Computed values

gaseous TaH2 (name: tantalum dihydride) was studied in binary-encounter-Bethe (BEB) theory on G0W0 levels//ωB97X-D3(BJ) (remark: not checked against measurements; a ground state's spin is unsure), where its electron-impact ionisation rate coefficient for Maxwellian electrons at kT = 2 eV equals 9.9e-16 m³/s, its electron-impact ionisation rate coefficient for Maxwellian electrons at kT = 3 eV equals 5.2e-15 m³/s, its electron-impact ionisation rate coefficient for Maxwellian electrons at kT = 5 eV equals 2.3e-14 m³/s and its electron-impact ionisation rate coefficient for Maxwellian electrons at kT = 10 eV equals 8.3e-14 m³/s.
gaseous Pt(CO)2(NH3) (name: amminedicarbonylplatinum) was studied in binary-encounter-Bethe (BEB) theory on G0W0 levels//ωB97X-D3(BJ) (remark: not checked against measurements), where its electron-impact ionisation rate coefficient for Maxwellian electrons at kT = 2 eV equals 9.6e-16 m³/s, its electron-impact ionisation rate coefficient for Maxwellian electrons at kT = 3 eV equals 5.7e-15 m³/s, its electron-impact ionisation rate coefficient for Maxwellian electrons at kT = 5 eV equals 2.9e-14 m³/s and its electron-impact ionisation rate coefficient for Maxwellian electrons at kT = 10 eV equals 1.3e-13 m³/s.
Within binary-encounter-Bethe (BEB) theory on Hartree-Fock orbitals with an ωB97M-V threshold, gaseous TiEt4 (name: tetraethyltitanium) (remark: not checked against measurements) is found to have an electron-impact ionisation rate coefficient for Maxwellian electrons at kT = 2 eV of 9.1e-16 m³/s, an electron-impact ionisation rate coefficient for Maxwellian electrons at kT = 3 eV of 6.3e-15 m³/s, an electron-impact ionisation rate coefficient for Maxwellian electrons at kT = 5 eV of 3.8e-14 m³/s and an electron-impact ionisation rate coefficient for Maxwellian electrons at kT = 10 eV of 1.9e-13 m³/s.
Within binary-encounter-Bethe (BEB) theory on Hartree-Fock orbitals with an ωB97M-V threshold, gaseous Hf(SiCl3)(NMe2)3 (name: tris(dimethylamido)(trichlorosilyl)hafnium) (remark: not checked against measurements) is found to have an electron-impact ionisation rate coefficient for Maxwellian electrons at kT = 2 eV of 1.1e-15 m³/s, an electron-impact ionisation rate coefficient for Maxwellian electrons at kT = 3 eV of 8.3e-15 m³/s, an electron-impact ionisation rate coefficient for Maxwellian electrons at kT = 5 eV of 5.2e-14 m³/s and an electron-impact ionisation rate coefficient for Maxwellian electrons at kT = 10 eV of 2.7e-13 m³/s.
gaseous SiCl3(NH3) (name: amminetrichlorosilicon) was studied in binary-encounter-Bethe (BEB) theory on G0W0 levels//ωB97X-D3(BJ) (remark: not checked against measurements), where its electron-impact ionisation rate coefficient for Maxwellian electrons at kT = 2 eV equals 5.3e-16 m³/s, its electron-impact ionisation rate coefficient for Maxwellian electrons at kT = 3 eV equals 4.1e-15 m³/s, its electron-impact ionisation rate coefficient for Maxwellian electrons at kT = 5 eV equals 2.6e-14 m³/s and its electron-impact ionisation rate coefficient for Maxwellian electrons at kT = 10 eV equals 1.3e-13 m³/s.
Within binary-encounter-Bethe (BEB) theory on G0W0 levels//ωB97X-D3(BJ), gaseous MoI2 (name: molybdenum diiodide) (remark: not checked against measurements) is found to have an electron-impact ionisation rate coefficient for Maxwellian electrons at kT = 2 eV of 1.2e-15 m³/s, an electron-impact ionisation rate coefficient for Maxwellian electrons at kT = 3 eV of 7.7e-15 m³/s, an electron-impact ionisation rate coefficient for Maxwellian electrons at kT = 5 eV of 4e-14 m³/s and an electron-impact ionisation rate coefficient for Maxwellian electrons at kT = 10 eV of 1.6e-13 m³/s.
gaseous YCl3(OH2) (name: aquatrichloroyttrium) was studied in binary-encounter-Bethe (BEB) theory on G0W0 levels//ωB97X-D3(BJ) (remark: not checked against measurements), where its electron-impact ionisation rate coefficient for Maxwellian electrons at kT = 2 eV equals 4e-16 m³/s, its electron-impact ionisation rate coefficient for Maxwellian electrons at kT = 3 eV equals 3.7e-15 m³/s, its electron-impact ionisation rate coefficient for Maxwellian electrons at kT = 5 eV equals 2.5e-14 m³/s and its electron-impact ionisation rate coefficient for Maxwellian electrons at kT = 10 eV equals 1.3e-13 m³/s.
gaseous V(NEtMe)2 (name: bis(ethylmethylamido)vanadium) was studied in binary-encounter-Bethe (BEB) theory on G0W0 levels//ωB97X-D3(BJ) (remark: not checked against measurements), where its electron-impact ionisation rate coefficient for Maxwellian electrons at kT = 2 eV equals 1.8e-15 m³/s, its electron-impact ionisation rate coefficient for Maxwellian electrons at kT = 3 eV equals 9.9e-15 m³/s, its electron-impact ionisation rate coefficient for Maxwellian electrons at kT = 5 eV equals 4.9e-14 m³/s and its electron-impact ionisation rate coefficient for Maxwellian electrons at kT = 10 eV equals 2.2e-13 m³/s.
Within binary-encounter-Bethe (BEB) theory on G0W0 levels//ωB97X-D3(BJ), gaseous MoI5 (name: molybdenum pentaiodide) (remark: not checked against measurements) is found to have an electron-impact ionisation rate coefficient for Maxwellian electrons at kT = 2 eV of 2.5e-15 m³/s, an electron-impact ionisation rate coefficient for Maxwellian electrons at kT = 3 eV of 1.6e-14 m³/s, an electron-impact ionisation rate coefficient for Maxwellian electrons at kT = 5 eV of 8.2e-14 m³/s and an electron-impact ionisation rate coefficient for Maxwellian electrons at kT = 10 eV of 3.3e-13 m³/s.
gaseous MgCp(NHtBu) (name: (tert-butylamido)(cyclopentadienyl)magnesium) was studied in binary-encounter-Bethe (BEB) theory on Hartree-Fock orbitals with an ωB97M-V threshold (remark: not checked against measurements), where its electron-impact ionisation rate coefficient for Maxwellian electrons at kT = 2 eV equals 1.2e-15 m³/s, its electron-impact ionisation rate coefficient for Maxwellian electrons at kT = 3 eV equals 7.5e-15 m³/s, its electron-impact ionisation rate coefficient for Maxwellian electrons at kT = 5 eV equals 4e-14 m³/s and its electron-impact ionisation rate coefficient for Maxwellian electrons at kT = 10 eV equals 1.9e-13 m³/s.
gaseous PO (name: phosphorus monoxide) was studied in binary-encounter-Bethe (BEB) theory on G0W0 levels//ωB97X-D3(BJ) (remark: not checked against measurements), where its electron-impact ionisation rate coefficient for Maxwellian electrons at kT = 2 eV equals 1.8e-16 m³/s, its electron-impact ionisation rate coefficient for Maxwellian electrons at kT = 3 eV equals 1.2e-15 m³/s, its electron-impact ionisation rate coefficient for Maxwellian electrons at kT = 5 eV equals 6.9e-15 m³/s and its electron-impact ionisation rate coefficient for Maxwellian electrons at kT = 10 eV equals 3.4e-14 m³/s.
Within binary-encounter-Bethe (BEB) theory on G0W0 levels//ωB97X-D3(BJ), gaseous SnH(OMe)2 (name: hydridodimethoxotin) (remark: not checked against measurements) is found to have an electron-impact ionisation rate coefficient for Maxwellian electrons at kT = 2 eV of 4e-16 m³/s, an electron-impact ionisation rate coefficient for Maxwellian electrons at kT = 3 eV of 3.1e-15 m³/s, an electron-impact ionisation rate coefficient for Maxwellian electrons at kT = 5 eV of 1.9e-14 m³/s and an electron-impact ionisation rate coefficient for Maxwellian electrons at kT = 10 eV of 9.8e-14 m³/s.